Computed values

A substitutional chromium impurity at the magnesium site (CrMg) in cubic Mg2Si (1/32 substitution) was studied in r2SCAN+rVV10, where its total spin moment m_s of the cell equals 4.004 μB and its maximum spin magnetic moment on a single atom equals 3.821 μB.

Within HSE06, a neutral vacancy on the antimony sublattice (VSb) (site 2 of 3) in In2Al2AsSb3 in Pm (simulation box of 32 atoms) is found to have a calculated widest band gap in the vicinity of the Fermi level of 0.446 eV and a calculated energy of the lowest unoccupied state relative to the highest occupied state of 0.000 eV.